Simulation summary

rutile TiO2 with 2 Al_Ti and 1 V_O per 16-f.u. cell, epitaxial (100) film at a biaxial strain of +1%, most stable of the arrangements tested, P1 structure, in the ideal rutile frame by PBEsol on r2SCAN+rVV10 geometries (remark: not checked against measurements; the rutile cell can't hold a distortion that may lower it) -> average a-axis dynamical effective charge of oxygen -2.70 e, mean O BEC along b -2.77 e, avg. O Born effective charge (BEC, cc component) -3.40 e
rutile tin(IV) oxide (No. 136), Be-for-Sn substitution by r2SCAN (remark: this charge state isn't settled) -> Be local moment for q = +1 (PAW sphere) -0.01 Bohr magnetons
oxygen vacancy (V_O) close to the interface between amorphous Al2O3 and amorphous InGaZn4O7, 6.7 Å into the amorphous InGaZn4O7 from interface 2, total charge 0, reaction: the O vacancy + H2 → 2 H on its cations by r2SCAN (remark: one path at one site in one model; the products have a lower arrangement; not checked against measurements) -> final-state energy, EFS, with the bare neutral site and H2 in the gas phase as the energy zero 0.51 eV
boron nitride (No. 216), under [100] uniaxial tensile stress by PBEsol (remark: past the first instability in r2SCAN) -> true tensile stress at 27.5% strain 160.4 GPa, true tensile stress at 30% strain 168.1 GPa, true tensile stress at 32.5% strain 174.6 GPa, true tensile stress at 35% strain 179.8 GPa, true tensile stress at 37.5% strain 183.6 GPa, true tensile stress at 40% strain 186.3 GPa
bare α-Al2O3(0001) slab, band of the antisymmetric N-C stretch of CH3 bonded to N (mixed with the skeletal bend at Al bonded to N and three O; one mode per cell) at the reacting site after the step SiMe3(NMe2) → SiMe3* + NMe2*, cell area 1.4 nm² by PBEsol (remark: not checked against measurements; the product may have lower forms; rough, from few k-points) -> integrated IR absorption intensity per cell, summed over both in-plane polarisations 16 km/mol
α-quartz silicon(IV) oxide (No. 154), complex formed by a Ge-for-Si substitution and a Ge-for-Si substitution, charge -1, spin 1/2, about C1 symmetry, nucleus: Ge with 4 O at 1.79 to 1.92 Å, part of the defect and with the most spin by PBEsol on HSE06 geometries (remark: this charge is never the stable one) -> Voronoi spin population of the atom 0.366 electrons
AlH(CH3)2* → AlH(CH3)* + CH3* on Al-terminated Al3Ti(110) by harmonic transition-state theory on r2SCAN+rVV10//rev-vdW-DF2 (remark: the same calculation in rev-vdW-DF2 missed its lab check on barriers; no saddle was found on the path) -> log10 of the forward rate constant in s⁻¹ at 200 °C 12.8, log10 of the forward rate constant in s⁻¹ at 300 °C 12.9, log10 of the forward rate constant in s⁻¹ at 400 °C 13.0, log₁₀(k_−1/s⁻¹), reverse step, per site with θ = 1 for each reacting adsorbate, T = 300 °C 12.7, log10 γ at 300 °C, γ = reaction probability per gas-surface collision 0.0
beta-gallia (No. 12), O self-interstitial, charge -2, atom: O with 4 Ga at 2.03 to 2.10 Å and 3 O at 2.38 to 2.41 Å, part of the defect by r2SCAN -> ground-state q_Bader(O) -1.34 e
the gas-phase reaction ZnH(SiH3) → Zn + SiH4 by ωB97M(2)//PBE0-D3(BJ) (remark: not checked against measurements) -> ΔrH(298 K) -3.2 kJ/mol
gas-phase electron-impact dissociative ionization e + LuBr3 → LuBr2⁺ + Br + 2e by PBE0-D3(BJ)//ωB97X-D3(BJ) (remark: not checked against measurements) -> thermochemical threshold at 0 K 11.40 eV
Cu native-oxide surrogate, Cu2O(100) with 5.6 bridging OH per square nanometer, reaction O-H* + HfCl4 → O-HfCl3* + HCl at a full inhibitor layer of bis(dimethylamino)dimethylsilane (bound by SiMe2(NMe2)2 + H* → SiC4H12N* + C2H7N; 1.4 per nm²), A = 1.43 nm², P = 10 Pa by transition-state theory on HSE06-D3(BJ)//r2SCAN+rVV10 (remark: not checked against measurements; with estimated vibrations) -> log10 of the site-normalized net reaction rate in s⁻¹ at 150 °C, with competing channels neglected -0.2, log10 of the site-normalized net reaction rate in s⁻¹ at 250 °C, with competing channels neglected 2.3, log10 of the site-normalized net reaction rate in s⁻¹ at 350 °C, with competing channels neglected 3.7
Er-doped rocksalt GaN with 33.3% of the cation sites substituted, 0 GPa, Ga32Er16N48 quasirandom supercell, single configuration by LDA (remark: not checked against measurements) -> a lattice parameter 4.475 angstrom